First-principles data

## CoB2O4 in C2/c, #15, ↑↓↑↓ spin order
GGA-PBEsol results
mean nearest-neighbour (NN) spacing: 1.543 angstrom

## Sc3TiN4 in P2/c, #13, keeping the Sc3CrN4 lattice
r²SCAN results
mean nearest-neighbour (NN) spacing: 2.172 angstrom
mean distance d_avg of the 6 nearest atoms from the Ti site: 2.154 angstrom

## rhombohedral KNbO3 in R3m, #160, under +1.5% shear between [11-20] and [1-100]
HSE results
mean nearest-neighbour (NN) spacing: 2.044 angstrom
shortest K–neighbor distance in the first coordination shell: 2.735 angstrom
largest K–ligand distance in the first coordination shell: 2.945 angstrom

## CuMnO2 in P-1, #2, ε = +2% along [100], all other strain components zero
HSE results
mean nearest-neighbour (NN) spacing: 1.869 angstrom
shortest Mn–neighbor distance in the first coordination shell: 1.932 angstrom
largest Mn–ligand distance in the first coordination shell: 1.942 angstrom

## Nb3B4 in Immm, #71, under +3% shear between [010] and [100]
r²SCAN results
mean nearest-neighbour (NN) spacing: 2.065 angstrom
shortest B–neighbor distance in the first coordination shell: 1.811 angstrom
largest B–ligand distance in the first coordination shell: 1.841 angstrom

## M'-YTaO4 in P2/c, +2.4% shear strain between [100] and [010]
HSE results
mean nearest-neighbour (NN) spacing: 1.970 angstrom
shortest Ta–neighbor distance in the first coordination shell: 1.863 angstrom
largest Ta–ligand distance in the first coordination shell: 2.215 angstrom

## orthorhombic GeS in Pnma, +1.8% shear strain between [100] and [010]
r2SCAN+rVV10 results
mean nearest-neighbour (NN) spacing: 2.422 angstrom
shortest S–neighbor distance in the first coordination shell: 2.422 angstrom
largest S–ligand distance in the first coordination shell: 2.435 angstrom

## Mg2PdO3 in Immm, #71, under +4.5% shear between [100] and [010]
r²SCAN results
mean nearest-neighbour (NN) spacing: 2.088 angstrom
shortest O–neighbor distance in the first coordination shell: 2.057 angstrom
largest O–ligand distance in the first coordination shell: 2.281 angstrom

## Y4Li2InGa in R-3m, #166, keeping the Y4Ag2InGa lattice
r²SCAN results
mean nearest-neighbour (NN) spacing: 3.100 angstrom
mean distance d_avg of the 14 nearest atoms from the Li site: 3.377 angstrom

## ZrCoZn5 in P4/mmm, #123, -2.4% biaxial strain parallel to (001), zero out-of-plane strain
r²SCAN results
mean nearest-neighbour (NN) spacing: 2.501 angstrom
shortest Co–neighbor distance in the first coordination shell: 2.396 angstrom
largest Co–ligand distance in the first coordination shell: 2.396 angstrom

## BaBi2HfO6 in R3, +2.25% shear strain between [0001] and [1-100]
HSE results
mean nearest-neighbour (NN) spacing: 2.173 angstrom
shortest Bi–neighbor distance in the first coordination shell: 2.179 angstrom
largest Bi–ligand distance in the first coordination shell: 2.714 angstrom

## CaSnO3 in R-3, -4.5% biaxial strain in the (0001) plane, other dimensions held
HSE results
mean nearest-neighbour (NN) spacing: 2.040 angstrom
shortest Ca–neighbor distance in the first coordination shell: 2.206 angstrom
largest Ca–ligand distance in the first coordination shell: 2.380 angstrom

## RbIrSbO6 in P312, #149, under +5.4% shear between [11-20] and [0001]
r²SCAN results
mean nearest-neighbour (NN) spacing: 2.051 angstrom
shortest Sb–neighbor distance in the first coordination shell: 2.004 angstrom
largest Sb–ligand distance in the first coordination shell: 2.007 angstrom

## ZrTi3Pt4In2Sb2 in C2, #5, keeping the ZrTi3Ni4In2Sb2 lattice
HSE results
mean nearest-neighbour (NN) spacing: 2.551 angstrom
mean distance d_avg of the 8 nearest atoms from the Pt site: 2.573 angstrom

## MnRh3Ga2 in P-3m1, #164, ↑↓↑↓ spin order
GGA-PBEsol results
mean nearest-neighbour (NN) spacing: 2.566 angstrom

## AgTlGeF6 in F-43m, #216, keeping the NaTlGeF6 lattice
GGA-PBEsol results
mean nearest-neighbour (NN) spacing: 1.994 angstrom
mean distance d_avg of the 6 nearest atoms from the Ag site: 2.327 angstrom